First-principles data

r2SCAN ΔSCF on r2SCAN+rVV10 geometries predicts that a Co atom (in a molecule with no bond to the surface; bonded to 7 C) of intact adsorbed CoCp(CO)2 on amorphous InGaZnO4 with 6.9 OH per nm² (coverage 0.86 per nm²) (remark: not checked against measurements; one small patch, and a learned potential made the glass; the surface is metastable, as it has a lower form; less sure for a transition metal in a compound) has a Co 2p3/2 core-electron binding-energy shift compared with Co bonded to 7 C in isolated gas-phase CoCp(CO)2 of -0.30 eV, an initial-state part of the Co 2p3/2 shift (relative to Co bonded to 7 C in gaseous CoCp(CO)2) of 0.75 eV and a final-state (screening) part of the Co 2p3/2 shift (relative to Co bonded to 7 C in gaseous CoCp(CO)2) of -1.05 eV. r2SCAN-D4/SMD//B3LYP-D4 predicts that NH4⁺-assisted Ge–Si cleavage by aqueous HF2⁻ in the Ge(SiH3)2(OH)-SiH3 model of SiGe (3 further explicit waters, etchant at 1 mol/L, its parts already together, direct path with no adduct) (remark: this method missed its lab check; in ωB97M-V/SMD it lies below a neighboring minimum, so is no barrier from that side) has a Gibbs free energy change from the isolated reactants to the second transition state (involving 2 H transfers) at 25 °C of 141.8 kJ/mol. rev-vdW-DF2//r2SCAN+rVV10 predicts that the reaction O-Sn(tBu)(NMe2)2* + H2O → O-Sn(tBu)(NMe2)(OH)* + HNMe2 (co-reactant's ligand exchange; following O-H* + Sn(tBu)(NMe2)3 → O-Sn(tBu)(NMe2)2* + HNMe2; the grafted Sn is bonded to one O of the surface) on α-cristobalite SiO2(101) with 4.9 single silanols per nm² (1.63 nm² cell) (remark: r2SCAN+rVV10 missed its lab check on barriers) has an activation energy from the adsorbed state of 0.28 eV, a TS energy relative to isolated reactants of -0.39 eV, a backward activation energy from the adsorbed product complex of 0.24 eV and an overall activation energy (maximum energy increase from any state to any later state, including desorption) of 0.66 eV. PBE0-D3(BJ)//ωB97X-D3(BJ) gives the entrance-channel complex of the gas-phase Hf(CH3O)2(OH)2 + H2O → Hf(CH3O)(OH)3 + CH3OH protolysis (singlet) (remark: not checked against measurements) an enthalpy change from the free reactants at 298 K of -47.7 kJ/mol. RPBE//r2SCAN+rVV10 gives the etch step (*Ge)3GeF + HCl(g) → (*Ge)2GeClF + *GeH (HCl breaking the Ge-Ge back bond) on Ge(111), with one F on each top Ge atom (1.25 nm² cell) (remark: r2SCAN+rVV10 missed its lab check on barriers) an activation energy from the adsorbed state of 1.73 eV, a transition state energy with respect to the separated reactants of 1.96 eV, an Eb,rev of 1.03 eV and an overall activation barrier (maximum energy increase from any state to a subsequent one) of 1.96 eV. HSE06-D3(BJ)//r2SCAN+rVV10 predicts that the etch step ClF3(g) → ClF2 (on a further N) + F (on the site's own Si), with none of the surface's bonds parted (the first reaction of ClF3 near the Si-N back bond of (*N)SiF3; once the site has reacted with 2 HF) on amorphous Si3N4 terminated with 4.3 F atoms and 4.3 NH groups per nm² (at a site with one Si that starts bonded to F at 1.57, F at 1.58, F at 1.58 and N at 1.67 Å, 1.16 nm² cell) (remark: one patch of a glass that a learned potential made; one site of one small amorphous model; the surface is metastable, as it has a lower form) has a theoretical band gap of the thin slab before the reaction step, including surface states of 5.07 eV, a highest occupied level of the slab relative to the vacuum level before reaction of -6.88 eV, an E_LUMO (slab, before reaction, vs. vacuum) of -1.81 eV and a theoretical thin-slab band gap including surface states at the transition state of 3.53 eV. r2SCAN+rVV10 predicts that the band of the twist of CH2 bonded to two Mo and N (one mode per cell) at the reacting site after the step NMe2* → MeN=CH2* + H* (earlier: NMe2 is adsorbed alone) on clean Mo(110) surface (1.1 nm² cell) (remark: not checked against measurements; the product may have lower forms) has an absolute IR intensity A per cell (E-field perpendicular to the surface) of 3.1 km/mol. TASK predicts that interstitial Si near the interface of Si4O5N2 on Si(001) (1.6 Å into the Si from interface 1, bonded to 5 Si at charge +2, bonded to 4 Si at charge -1) (remark: one site in one model; the defect moves or rebonds away from this site; the same calculation in HSE06 missed its lab check) has an effective correlation energy U (negative for negative-U behavior), charge state 0 of 1.26 eV. r2SCAN predicts that an O atom (bonded to 4 In; 3.51 Å from the defect) at interstitial H (charge +1; as a hydroxyl; nearest metals In at 2.6 Å, In at 2.7 Å, In at 2.8 Å, Zn at 3.0 Å and In at 3.1 Å) in amorphous oxide of In and Zn in the atomic ratio 1:1 (remark: such values missed their lab check; a learned potential made the glass) has a NQCC C_Q for ¹⁷O of -1.49 MHz and an asymmetry parameter η of the electric field gradient tensor of 0.79. r2SCAN + a Boltzmann size-effect model gives Pt2 W1 (Immm) ((001) top surface, current along [100], single crystal with fully diffuse surfaces) (remark: not checked against measurements; its bulk resistivity comes from a calculation that missed its lab check) a 295 K resistivity of a square nanowire, 5 nm × 5 nm cross-section of 15.4 μΩ·cm, a 295 K resistivity of a square nanowire, 10 nm × 10 nm cross-section of 12.1 μΩ·cm and a 295 K resistivity of a square nanowire, 20 nm × 20 nm cross-section of 10.5 μΩ·cm. r2SCAN on r2SCAN+rVV10 geometries gives a C atom (in CH2; bonded to 2 H, and to 3 Rh of the surface) of the adsorbed product of the step Me* → CH2* + H* (earlier: Me is adsorbed alone) on clean Rh(111) surface (coverage 1.01 per nm²) (remark: the product may have lower forms) a ground-state partial charge on C from Bader analysis of -0.37 e, a final-state Bader charge of C, including the core-hole charge of -1.00 e and a screening electrons gained by the adsorbate with the core hole (Bader count, which overstates charge transfer) of 1.05. PW6B95-D3(BJ)//ωB97X-D3(BJ) gives gas-phase silyl group transfer between SiH2I2 and SiHCl3 producing SiH2ISiCl3 and HI (remark: not checked against measurements) a ΔrH(298 K) of 71.7 kJ/mol.